Formula  Symmetry  System  Functional  Remark  Result  expt.
Sr2NbPbO6  P4/mmm, #123  -  MACE-MPA-0 (machine-learned potential)  -  bulk modulus 114 GPa  -
CaMgFeH6  F-43m, #216  -  PBEsol  -  Poisson's ratio (Hill average) 0.212; longitudinal speed of sound in a polycrystal 6.990 km/s; transverse speed of sound in a polycrystal 4.227 km/s; elastic Debye temperature 691.6 K  -
In2BP2As  P3m1, #156  -  HSE06  -  computed band gap 0.00 eV  -
Y2PF3  Cmmm, #65  at 4 GPa  r2SCAN  -  computed band gap 1.11 eV  -
Sc2O2Te  I4/mmm, #139  +2% uniaxial strain along [001]  PBEsol  -  energy relative to the unstrained cell 2.489 meV/atom; uniaxial stress, positive in tension 2.702 GPa  -
SrIn2As2  P6_3/mmc, #194  -3.6% uniaxial strain along [11-20], other dimensions held  HSE06  -  computed smallest direct gap 0.513 eV  -
Pt3Hg  Pm-3m, #221  +1.6% biaxial strain in the (111) plane, other dimensions held  LDA  -  density of states within about 0.2 eV of the Fermi level 0.971 states/eV per atom; mean Fermi velocity 3.938 10⁵ m/s; energy relative to the unstrained cell 13.03 meV/atom; mean in-plane stress, positive in tension 7.680 GPa  -
RuCo3NiSi10  Imm2  -  PBEsol  -  density of states within about 0.4 eV of the Fermi level 0.362 states/eV per atom  -
Li2TaNbO6  C2  +2.4% uniaxial strain along [010]  SevenNet-l3i5+D3(BJ) (machine-learned potential)  -  volume 12.1 Å³/atom  -
RbBr  Fm-3m, #225  on the lattice of RbI  GW (G0W0 from LDA)  -  computed band gap 6.36 eV  unstrained RbBr (rocksalt, Fm-3m): band gap = 7.4 eV
CsRbBi2F8  P2/m  -  r2SCAN  doubtful: it includes the strain energy of another functional's geometry  formation energy -2.73 eV/atom  -
β-Li2TiO3  -  +2% biaxial strain in the (100) plane  rigid-ion Morse (force field)  -  energy relative to the unstrained cell 3.624 meV/atom; mean in-plane stress, positive in tension 3.003 GPa  -
RbVAs2O8  R-3, #148  -  PBE+U  -  magnetic moment 0.00 μB/atom  -
tistarite (Ti2O3)  -  -  PBE  -  density 4.525 g/cm³; mean distance to the nearest neighbour 2.022 Å; lattice constant a 5.105 Å; lattice constant c 14.02 Å; mean distance from the Ti site to its 6 nearest neighbours 2.052 Å  density = 4.6 g/cm³ (hexagonal, theoretical density), a = 5.155, c = 13.61 Å (corundum)
InGa3Al2N6  Cm, #8  -  HSE06@PBE  -  computed band gap 3.00 eV  -
CuPt-ordered InGaP2  R3m  at 1 GPa  PBEsol  -  change in volume -1.309 %  -